DFT results

Q: What does rev-vdW-DF2 give for solid Nb(C5H15N2Si)2(NtBu)(NMe2) (C5H15N2Si has SMILES CN(C)[N-][Si](C)(C)C) (molecular crystal, sp. gr. P21/c, Z(primitive) = 4, assumed isotypic with the Ta analogue)?
A: The mean bond length ⟨d(Nb–N)⟩ is 2.105 Å, the nearest C–H distance between neighboring molecules is 2.66 Å, the nearest H–H distance between neighbouring molecules is 2.24 Å and the nearest C–C distance between neighbouring molecules is 3.63 Å.